compound & space group & system & method & remark & result \\
\hline
Mo(110) (clean surface) & - & reaction MoO2Cl2 → MoO2Cl* + Cl* at a full inhibitor layer of methoxytrimethylsilane (bound by SiMe3(OMe) → SiC4H11O* + ½ H2; 2.6 per nm²), 1.54 nm² cell, gas at 10 Pa & transition-state theory on optB88-vdW//r2SCAN+rVV10 & not checked against measurements; an unconfirmed saddle; with estimated vibrations & E$_{a}$(from adsorbed state, 400 °C) in the Arrhenius rate law 0.11 eV; log10[k(400 °C)/s⁻¹] for the adsorbed precursor state reacting 12.4; log k$_{b}$ (base 10, backward reaction, s⁻¹) at 400 °C 9.5; log10 of the forward rate per site in s⁻¹ at 400 °C, ignoring the reverse reaction 4.2 \\
first intermediate in the aqueous cleavage of the Si-O bond of SiF3-OGe(OH)3 (a cluster model of SiGe's oxide) by acid hydrolysis with H3O⁺ & - & 3 further explicit waters, etchant at 1 mol/L, associative path; at this point: adduct & ωB97M-V/SMD//B3LYP-D4 & - & Wiberg bond index of the Si–O bond to the leaving group 0.72; IAO charge on the central Si atom 2.04 e; IAO partial charge of the leaving oxygen atom -0.98 e \\
Ni substituting for Al at the Σ9 (221)[1-10] symmetric tilt grain boundary in CsCl-type NiAl & - & substituting on the most compressed Al site, one antisite atom per 0.74 nm² & DFT-r2SCAN & not checked against measurements & E$_{seg}$ vs. substitutional solute in bulk NiAl (E$_{seg}$ < 0: segregation favored) 0.08 eV \\
amorphous SiO$_{2}$ surface with an OH density of 4.1 nm⁻² & - & reaction O-[C3H9Si]* + MoO2Cl2 → O-MoO2Cl* + [C3H9Si]Cl at a full inhibitor layer of (diethylamino)trimethylsilane (bound by SiMe3(NEt2) + H* → SiC3H9* + C4H11N; 2.8 per nm²), less one molecule per cell,, 1.45 nm² cell, gas at 10 Pa & transition-state theory on ωB97M-V//r2SCAN+rVV10 & not checked against measurements; one patch of a glass that a learned potential made; the slab has a lower form; with estimated vibrations & log10 of the site-normalized net reaction rate in s⁻¹ at 250 °C, with competing channels neglected -8.4; log10 of the site-normalized net reaction rate in s⁻¹ at 400 °C, with competing channels neglected -6.6; log10 of the site-normalized net reaction rate in s⁻¹ at 550 °C, with competing channels neglected -5.4 \\
Si$_{0.5}$Ge$_{0.5}$(100)-2×1 with one H saturating the dangling bond of each dimer atom & - & etch step (*Ge)Si(OH)3 + H2O(g) → *GeH + Si(OH)4(g) (H2O breaking the last Si-Ge back bond; once the site has reacted with 2 H2O), at the Si that starts bonded to O at 1.63, O at 1.64, O at 1.64 and Ge at 2.39 Å, whose 2.39 Å bond breaks, 1.22 nm² cell & RPBE//r2SCAN+rVV10 & r2SCAN+rVV10 missed its lab check on barriers; may include the relief of strain in an etched pit; one random arrangement of the alloy & ΔE‡_rev (adsorbed products → TS) 2.12 eV \\
amorphous InGaZnO4 (cooled at 270 K/ps) & - & metal with a share of the trapped electrons at an O vacancy holding one H (charge -1; with two electrons trapped on metals) & HSE06 ΔSCF on r2SCAN geometries & not checked against measurements; a learned potential made the glass; without the cell's charged background, about 0.2 eV higher per unit of positive charge; most sites may ionize in a larger cell; some sites aren't minima in HSE06; most sites include a lasting rearrangement of the glass; most sites are probably less stable than at charge +1 & In 3d BE shift vs. the defect-free film's In mean (average of 25 In sites) -0.42 eV; lowest In 3d binding energy shift among 25 In sites with respect to the In average in the defect-free film -1.20 eV; In 3d core-level binding energy shift relative to the In average in the defect-free film (maximum over 25 sites where the atom is In) 0.46 eV; site-averaged In 3d CLS in 3-fold oxygen coordination (9 sites, site BE minus mean In BE in the defect-free film) -0.40 eV; site-averaged In 3d CLS in 4-fold oxygen coordination (8 sites, site BE minus mean In BE in the defect-free film) -0.51 eV; site-averaged In 3d CLS in 5-fold oxygen coordination (6 sites, site BE minus mean In BE in the defect-free film) -0.51 eV \\
amorphous multicomponent oxide with In, Ga and Zn cations in a mole ratio of 2:1:3 & - & O atom (bonded to 1 In and 3 Zn; 3.58 Å from the defect) at interstitial H (charge -1; as a hydroxyl; nearest metals Ga at 2.4 Å, Zn at 2.5 Å, Zn at 2.5 Å, In at 2.5 Å and Zn at 2.6 Å) & HSE06 on r2SCAN geometries & such values missed their lab check; a learned potential made the glass; it may ionize in a larger cell; metals trap two of the electrons, and in HSE06 such forms are almost never as stable as charge +1; includes a lasting rearrangement of the glass & NQCC C_Q for ¹⁷O -2.53 MHz \\
(OH + H)/GaAs(110) (one Ga-OH bond per top Ga, one As-H bond per top As) & - & surface O atom (bonded to Ga, and to Mo of the adsorbate; 0.1 Å below the adsorbate-free surface's top heavy atom) beside the adsorbed product of the step O-H* + MoO2Cl2 → O-MoO2Cl* + HCl, coverage 0.74 per nm² & r2SCAN ΔSCF on r2SCAN+rVV10 geometries & its lab check passed, but had no case like this; the surface is metastable, as it has a lower form; the product may have lower forms & O 1s BE (vs. E$_{vac}$ of the adsorbate-free surface, one-point calibration to experiment) 536.05 eV \\
reaction Ru(CH2CHCH2)2(cod)* → Ru(CH2CHCH2)(CH2CCH2)(cod)* + H* on Ru(0001) & - & cod: 1,5-cyclooctadiene & optB88-vdW//rev-vdW-DF2 & this method puts whole depositions too far uphill; a bond is so stretched that an adsorbate may be little more than its pieces & reaction energy for separately adsorbed reactants and products -1.65 eV \\
P substituting for Si at the (112)[1-10] symmetric tilt grain boundary in C11b MoSi2 & - & 1.22 solute atoms per nm² & RPBE & not checked against measurements & ΔE$_{seg}$, most stable site, referenced to the like site in bulk MoSi$_{2}$ (negative for binding) -0.73 eV \\
Co at the Σ7 (111) twist grain boundary in fcc Cu & - & substituting for Cu, 2.58 solute atoms per nm² & PBEsol + Landauer transport & the same calculation in r2SCAN missed its lab check on pure metals' clean boundaries; the solute hardly binds there; the solute's site lies off the boundary plane; the solute changed the boundary's structure; the functionals differ widely on the added resistance; what a magnetic solute adds depends strongly on the functional; may not be converged & solute-induced increase in specific grain boundary resistance 0.221 fΩ m²; areal resistance 0.327 fΩ m²; average electron reflection coefficient 26.7 %; area-normalized Landauer conductance 0.8168 ×10¹⁵ S/m² \\
Ni$_{2}$AuSn$_{4}$ & R$\bar{3}$m & r2SCAN structure & DFT-PBEsol & - & product of bulk resistivity and electron mean free path for current along a, with constant mean free path 10.3 ×10⁻¹⁶ Ω m²; product of bulk resistivity and electron mean free path for current along c, with constant mean free path 21.8 ×10⁻¹⁶ Ω m²; ρ$_{0λ}$ from the directionally averaged conductivity in the constant-mean-free-path approximation 12.5 ×10⁻¹⁶ Ω m² \\
Al$_{2}$O$_{3}$ & - & recoil event initiated on the aluminum sublattice, corundum structure, bonded to 6 O, 190-atom cell at 0 K, kicked about 3° off the line of one of its bonds, away from that neighbour, 14° from pointing at a bonded neighbour, 61° from the c axis, on a line that passes 0.5 Å from the O atom 1.9 Å ahead & r2SCAN molecular dynamics & - & peak kinetic energy of the most energetic secondary recoil for a primary recoil of 11.9 eV 4.6 eV; peak kinetic energy of the most energetic secondary recoil for a primary recoil of 17.2 eV 7.4 eV; peak kinetic energy of the most energetic secondary recoil for a primary recoil of 20.6 eV 9.4 eV; peak kinetic energy of the most energetic secondary recoil for a primary recoil of 24.8 eV 11.6 eV; peak kinetic energy of the most energetic secondary recoil for a primary recoil of 27.1 eV 13.1 eV; peak kinetic energy of the most energetic secondary recoil for a primary recoil of 29.7 eV 14.5 eV \\
the Σ59 (553)[1-10] symmetric tilt grain boundary in diamond-cubic C & - & - & DFT-r2SCAN & - & shortest distance between two carbon atoms 1.47 Å \\
gaseous ZnMe(CF3) & - & - & PBE0-D3(BJ) & - & magnitude of the dipole moment 2.93 D; HOMO level -8.06 eV; calculated HOMO/LUMO gap, ΔE$_{H}$-L 7.40 eV; zero point energy 127.9 kJ/mol; S⦵(298 K) 362 J/(mol K); harmonic ν̃ of the most intense IR band 1073 cm^-1 \\
wurtzite-type CoO(0001) surface with a bridging OH coverage of 5.7 nm⁻² (model of the native oxide of Co) & - & H2O adsorbed on a full inhibitor layer of aniline (bound by aniline + OH* → C6H6N* + H2O; 3.6 per nm²), 1.40 nm² cell & transition-state theory on optB88-vdW//r2SCAN+rVV10 & r2SCAN+rVV10 missed its lab check on layers' densities and losses; includes a rearrangement of the surface; this method nearly closes the oxide's gap & Arrhenius activation energy of molecular desorption at 250 °C 0.72 eV; log10 of the rate constant for non-dissociative desorption in s⁻¹ at 150 °C 8.4; log10 of the rate constant for non-dissociative desorption in s⁻¹ at 250 °C 10.1; log10 of the rate constant for non-dissociative desorption in s⁻¹ at 350 °C 11.2; log10 of the rate constant for non-dissociative desorption in s⁻¹ at 450 °C 12.0 \\